{"formula": "Ba5SrTiO8", "sg": "Immm, No. 71", "xc": "HSE", "remark": "doubtful: the cell and its end members may not have kept one structure", "energy of mixing from Sr6TiO8 and Ba6TiO8 in the Fm-3m structure [meV/atom]": 11.06}
{"formula": "MgLa2InN", "sg": "P4/mmm, No. 123", "case": "Fe atom occupying a Mg lattice site, sublattice concentration 1/6", "xc": "HISS", "density of states within about 0.4 eV of the Fermi level [states/eV per atom]": 0.262, "spin polarisation near the Fermi level [%]": -3.23, "net spin moment of the cell [μB]": 3.648, "largest spin moment on one atom [μB]": 3.218}
{"formula": "ScAgZn2", "sg": "Fm-3m", "case": "La substituting for Sc, 1 in 8", "xc": "MACE-MPA-0 (machine-learned potential)", "substitution energy [eV]": 0.4}
{"formula": "CaMnSb2 (100)", "sg": "P4/nmm, No. 129", "case": "6.4 Å slab", "xc": "PBEsol+DMFT", "remark": "not the ground state", "theoretical band gap [eV]": 0.0}
{"formula": "Ti3IrO (110)", "sg": "Cmcm, No. 63", "case": "5.7 Å slab", "xc": "HSE12s", "density of states within about 0.4 eV of the Fermi level [states/eV per atom]": 0.449}
{"formula": "CsRb3Gd4Se8", "sg": "R-3m, No. 166", "xc": "HSE", "remark": "doubtful: it includes the strain energy of another functional's geometry", "energy of mixing from RbGdSe2 and CsGdSe2 in the R-3m structure [meV/atom]": 3.808}
{"formula": "Co6BSn2", "sg": "Fm-3m, No. 225", "xc": "GGA-PBEsol", "lowest optical phonon at the zone centre (negative if imaginary) [cm⁻¹]": 106.5}
{"formula": "Ta7WC4", "sg": "Pm, No. 6", "case": "Mo atom occupying a Ta lattice site (site 5 of 7), sublattice concentration 1/14", "xc": "r2SCAN+SOC", "density of states within about 0.4 eV of the Fermi level [states/eV per atom]": 0.323}